V2Tl3Cl7 (Cmmm)
functional: hybrid DFT (HSE06)
maximum magnitude of the atomic-sphere moment μ(V): 2.46 Bohr magnetons

RbK2Cu2F7 (I4/mmm)
functional: hybrid DFT (HSE06)
maximum magnitude of the atomic-sphere moment μ(Cu): 0.84 Bohr magnetons

MnFeTi2O6 (P1)
functional: hybrid DFT (HSE06)
maximum magnitude of the atomic-sphere moment μ(Mn): 4.15 Bohr magnetons
maximum magnitude of the atomic-sphere moment μ(Fe): 3.42 Bohr magnetons

VS2F5 (P1)
functional: hybrid DFT (HSE06)
maximum magnitude of the atomic-sphere moment μ(V): 0.75 Bohr magnetons
maximum magnitude of the atomic-sphere moment μ(S): 0.12 Bohr magnetons

Ru2OF5 (P3121)
functional: hybrid DFT (HSE06)
maximum magnitude of the atomic-sphere moment μ(Ru): 0.80 Bohr magnetons
maximum magnitude of the atomic-sphere moment μ(O): 0.29 Bohr magnetons

TiNa3P3O9N (P1)
functional: hybrid DFT (HSE06)
maximum magnitude of the atomic-sphere moment μ(Ti): 0.72 Bohr magnetons

SnCoMgF6 (P312)
functional: hybrid DFT (HSE06)
maximum magnitude of the atomic-sphere moment μ(Co): 2.66 Bohr magnetons

Fe2Ti3VP6O24 (P1)
functional: hybrid DFT (HSE06)
maximum magnitude of the atomic-sphere moment μ(Fe): 3.56 Bohr magnetons
maximum magnitude of the atomic-sphere moment μ(V): 1.52 Bohr magnetons
maximum magnitude of the atomic-sphere moment μ(Ti): 0.68 Bohr magnetons

AgTeO4 (P2/m)
functional: hybrid DFT (HSE06)
maximum magnitude of the atomic-sphere moment μ(Ag): 0.54 Bohr magnetons

BiCoRuO6 (P312)
functional: hybrid DFT (HSE06)
maximum magnitude of the atomic-sphere moment μ(Ru): 1.45 Bohr magnetons

Ta2CrO5N (C2/m)
functional: hybrid DFT (HSE06)
maximum magnitude of the atomic-sphere moment μ(Cr): 2.48 Bohr magnetons

FePdCl5 (C2/c)
functional: hybrid DFT (HSE06)
maximum magnitude of the atomic-sphere moment μ(Fe): 3.88 Bohr magnetons
maximum magnitude of the atomic-sphere moment μ(Cl): 0.18 Bohr magnetons

UGd3O4Cl4 (Pmm2)
functional: hybrid DFT (HSE06)
maximum magnitude of the atomic-sphere moment μ(Gd): 6.87 Bohr magnetons
maximum magnitude of the atomic-sphere moment μ(U): 2.38 Bohr magnetons

CrMn3P6Te2O24 (P1)
functional: hybrid DFT (HSE06)
maximum magnitude of the atomic-sphere moment μ(Mn): 4.16 Bohr magnetons
maximum magnitude of the atomic-sphere moment μ(Cr): 2.41 Bohr magnetons

PbCu4(SeO3)4Br2 (C2/c)
functional: hybrid DFT (HSE06)
maximum magnitude of the atomic-sphere moment μ(Cu): 0.76 Bohr magnetons

Rb2BaV3F12 (C2/m)
functional: hybrid DFT (HSE06)
maximum magnitude of the atomic-sphere moment μ(V): 1.90 Bohr magnetons

FeLi6O4 (P42/nmc)
functional: hybrid DFT (HSE06)
maximum magnitude of the atomic-sphere moment μ(Fe): 3.29 Bohr magnetons

ScAu2FeO6 (C2/c)
functional: hybrid DFT (HSE06)
maximum magnitude of the atomic-sphere moment μ(Fe): 3.96 Bohr magnetons
maximum magnitude of the atomic-sphere moment μ(O): 0.11 Bohr magnetons

MnBi2CaO6 (R3)
functional: hybrid DFT (HSE06)
maximum magnitude of the atomic-sphere moment μ(Mn): 2.65 Bohr magnetons

Nb3Te4Se2 (P3m1)
functional: hybrid DFT (HSE06)
maximum magnitude of the atomic-sphere moment μ(Nb): 0.67 Bohr magnetons

YbKFr2I6 (Fm-3m)
functional: hybrid DFT (HSE06)
maximum magnitude of the atomic-sphere moment μ(Yb): 0.96 Bohr magnetons

Cs4UCl7 (C2/m)
functional: hybrid DFT (HSE06)
maximum magnitude of the atomic-sphere moment μ(U): 2.70 Bohr magnetons

MoRbCs2Br6 (Fm-3m)
functional: hybrid DFT (HSE06)
maximum magnitude of the atomic-sphere moment μ(Mo): 2.23 Bohr magnetons

Mn2CoO6 (P-31m)
functional: hybrid DFT (HSE06)
maximum magnitude of the atomic-sphere moment μ(Mn): 2.68 Bohr magnetons
maximum magnitude of the atomic-sphere moment μ(Co): 1.12 Bohr magnetons